Calculated properties

According to DFT (r2SCAN), Ti₅Mn₃In [Imm2] (remark: doubtful: it includes the strain energy of another functional's geometry) has an energy of formation of -0.04 eV/atom.
At the DFT (r2SCAN) level, Mo₃Re₂S₁₀ [Cm] (remark: doubtful: it includes the strain energy of another functional's geometry) shows an energy of formation of -0.75 eV/atom.
At the DFT (PBEsol) level, Y2Sc3In2N7 [I4mm] shows an energy of formation of -1.34 eV/atom.
At the DFT (PBEsol) level, GaAlBAs₂P [C2] (remark: doubtful: it relaxed to a cell whose proportions differ from the given one's by over 8%) shows an energy of formation of -0.14 eV/atom.
According to DFT (PBEsol), Zn6S2TeSe3 [P1] has an energy of formation of -0.66 eV/atom.
According to PBEsol+D3, Na2Sb2SeS3 [Pm] (remark: doubtful: it includes the strain energy of another functional's geometry) has an energy of formation of -0.81 eV/atom.
At the DFT (r2SCAN) level, Th₄Cu₃AgAs₄O₄ [I4̄2m] shows an energy of formation of -2.11 eV/atom.
At the DFT (PBEsol) level, Mg₂Y₃In [P4/mmm] shows an energy of formation of -0.27 eV/atom.
At the N12 level, Pb₃CdS₂Se₂ [R3̄m] (remark: doubtful: it includes the strain energy of another functional's geometry) shows an energy of formation of -0.42 eV/atom.
According to PET-OMat-S (machine-learned potential), Ta₂Cr₃Mn [Cmmm] has an energy of formation of 0.03 eV/atom.
According to DFT (r2SCAN), Hf₆NO [P3̄1c] has an energy of formation of -1.25 eV/atom.
According to DFT (r2SCAN), Pb₂SnSSe₂ [Imm2] has an energy of formation of -0.58 eV/atom.
According to DFT (PBEsol), Au₄Cu₄Sn [I4/m] has an energy of formation of -0.02 eV/atom.
At the MACE-MPA-0 (machine-learned potential) level, Ni₂Pt₂Al₅Si₃ [Fmm2] shows an energy of formation of -0.64 eV/atom.
According to r2SCAN+SOC, In2Ga2AlN5 [Cm] (remark: doubtful: it includes the strain energy of another functional's geometry) has an energy of formation of -0.57 eV/atom.
At the DFT-LDA level, Fe₂Ni₁₂AlGa [I4/mmm] (remark: doubtful: it includes the strain energy of another functional's geometry) shows an energy of formation of -0.22 eV/atom.